AlB6O18ScSr6 in R-3, no. 148 was studied in HSE06, where its theoretical electronic band gap equals 6.89 eV.